{"formula": "the gas-phase addition MoO2(acac)2 + HCHO → Mo(HCOO)(acac)2(OH)", "case": "acac: acetylacetonate", "xc": "ωB97M-V//ωB97X-D3(BJ)", "remark": "not checked against measurements", "transition-state enthalpy at 298 K (relative to the separated reactants, triplet path, step 2 of 2) [kJ/mol]": 162.7}
{"formula": "H:Si(100)-2×1 with both atoms of every dimer singly terminated", "case": "reaction Si-H* + Ta(OEt)5 → Si-Ta(OEt)4* + EtOH (ligand exchange on a hydrogen-ended surface), simulation cell of area 1.18 nm²", "xc": "HSE06-D3(BJ)//r2SCAN+rVV10", "remark": "not checked against measurements", "adsorption energy before reaction (negative if bound) [eV]": -0.99, "reaction energy (from the separated reactants to the separated products) [eV]": 0.03, "reaction energy (from the separated reactants to the adsorbed products, before desorption) [eV]": -0.46, "desorption energy of the gaseous product [eV]": 0.49}
{"formula": "subsurface interstitial O under the W(110) surface", "case": "the most weakly bound atom of an adsorbed layer of 5.3 O atoms/nm² (3 per cell), with the others left on the surface, most stable site 2.15 to 4.3 Å deep", "xc": "RPBE on rescaled rev-vdW-DF2 geometries", "remark": "the same calculation in rev-vdW-DF2 missed its lab check on pure metals; not fully relaxed", "energy relative to O on the surface [eV]": 4.79}
{"formula": "bixbyite-structure In2O3(111) fluorinated to 3.4 F per nm²", "case": "reaction In(CH3COO)* + 2 F* → In vacancy + InF2(CH3COO)(g) at a top In atom (originally bonded to 3 O and 3 F), cell area 1.78 nm²", "xc": "HSE06-D3(BJ)//r2SCAN+rVV10", "remark": "not checked against measurements; a state may be metastable", "desorption energy of the etch product [eV]": 5.76}
{"formula": "N substituting for O near the a-Al2O3/a-InGaZn4O7 interface", "case": "at a depth of 0.3 Å in amorphous Al2O3 from interface 1, with 1 Al, 1 Ga and 2 Zn nearest neighbors", "xc": "DFT (r2SCAN)", "remark": "one site in one model; a metastable level in HSE06; the glass itself may hold the carrier; includes a wider rearrangement of the stack; the same calculation in HSE06 missed its lab check", "transition level above valence band of amorphous InGaZn4O7 (0/-1) [eV]": 0.52}
{"formula": "ZnO", "case": "Co_{Zn}, net magnetization 4 μB (q = +1), 3 μB (q = 0)", "xc": "hybrid DFT (HSE06)", "remark": "such barriers missed their lab check, and real ones can be far lower", "classical capture barrier from the configuration-coordinate curves (electron capture at charge +1) [eV]": 0.09, "Marcus capture barrier (electron capture at charge +1) [eV]": 0.09, "Marcus capture barrier (hole capture at charge 0) [eV]": 0.01}
{"formula": "In-Ga-Zn oxide (amorphous, 2:1:3 metal atomic ratio)", "case": "Zn atom (bonded to 4 O and 1 H; to 5 O without the defect; 2.17 Å from the defect) at an O vacancy holding one H (charge -1; as H on metal; the missing O was bonded to 1 In and 2 Zn; nearest metals Zn at 1.2 Å, In at 1.8 Å, Zn at 2.0 Å, Zn at 3.2 Å and Zn at 3.3 Å)", "xc": "HSE06 on r2SCAN geometries", "remark": "such values missed their lab check; a learned potential made the glass; it may ionize in a larger cell; metals trap two of the electrons, and in HSE06 such forms are almost never as stable as charge +1", "quadrupole coupling C_Q of ⁶⁷Zn [MHz]": 11.1}
{"formula": "amorphous In-Ga-Zn oxide (In:Ga:Zn = 1:4:1)", "case": "Zn atom (bonded to 4 O; 3.72 Å from the defect) at interstitial H (charge -1; as a hydroxyl; nearest metals Ga at 2.4 Å, Ga at 2.5 Å, Ga at 2.6 Å, Ga at 3.0 Å and In at 3.1 Å)", "xc": "DFT (r2SCAN)", "remark": "such values missed their lab check; a learned potential made the glass; metals trap two of the electrons, and in HSE06 such forms are almost never as stable as charge +1", "quadrupole coupling C_Q of ⁶⁷Zn [MHz]": 25.9, "field-gradient asymmetry η": 0.78}